DFT results

| formula | space group | theory | density of electronic states at εF [per eV per atom] |
|---|---|---|---|
| Ni2Pt3Ag | P4/mmm | DFT-r2SCAN | 0.82 |
| BaRh | Cmcm | DFT-r2SCAN | 0.62 |
| Ca2GaBr | P21/m | r2SCAN+rVV10 | 0.13 |
| SrRh2GeSi | P4/nmm | DFT-r2SCAN | 0.44 |
| CaYPt10 | Pmmm | DFT-r2SCAN | 0.65 |
| Ba2Au2BiSb | P-6m2 | r2SCAN+rVV10 | 0.037 |
| ordered Hf0.5Ti0.5Sb0.5P0.5 | P63mc | DFT-r2SCAN | 0.26 |
| Ti3V3Au2 | Pmm2 | DFT-r2SCAN | 0.72 |
| Sc3Co2 | C2/m | DFT-r2SCAN | 0.56 |
| ordered Mg2.5Zn0.5Ga | P63/mmc | DFT-r2SCAN | 0.27 |
| NiIrIn2 | P4/mmm | DFT-r2SCAN | 0.31 |
| Pt7InGe2Bi2 | I4/mmm | DFT-r2SCAN | 0.51 |
| ScPt7P2 | I4/mmm | DFT-r2SCAN | 0.25 |
| Ba5Zn2 | C2/c | DFT-r2SCAN | 0.90 |
| Hf2TiNiRh2Al3 | Amm2 | DFT-r2SCAN | 0.37 |
| ScNi | Cmcm | DFT-r2SCAN | 0.72 |
| Ti3IrGa2 | P4/mmm | DFT-r2SCAN | 0.69 |
| TiMo4Al | C2/m | DFT-r2SCAN | 0.77 |
| ZrCuSi | I4/mmm | DFT-r2SCAN | 0.31 |
| K2Sc2Bi2S | I4/mmm | r2SCAN+rVV10 | 0.18 |
| LaGaGe | Cc | DFT-r2SCAN | 0.20 |
| TiP-type HfP | P63/mmc | DFT-r2SCAN | 0.27 |
| Cu6Zn3Ga2 | C2/m | DFT-r2SCAN | 0.20 |
| PaSc3Tc3 | R3m | DFT-r2SCAN | 0.87 |
| Ta2ZnAl3 | P63/mmc | DFT-r2SCAN | 0.30 |
| Rb4Np3S10 | I4/mmm | r2SCAN+rVV10 | 0.38 |
| FeRu4Al5 | P4/mmm | DFT-r2SCAN | 0.53 |
| Mn4Co8GaSi3 | R-3m | DFT-r2SCAN | 0.36 |
| YPt2ZnGa | I-4m2 | DFT-r2SCAN | 0.44 |
| Ca2Zn3InGa4 | P-4m2 | DFT-r2SCAN | 0.28 |
| Mg5Ag4Bi | P4/mmm | DFT-r2SCAN | 0.28 |
| Ni2Rh9Ir | P4/mmm | DFT-r2SCAN | 1.01 |